r²SCAN+rVV10 gives the La2TeS2(01-11) surface in P-3m1, No. 164 an ionization energy of 5.55 eV.

r2SCAN gives KH2PO3S in Cm an electronic permittivity by r2SCAN of 2.66.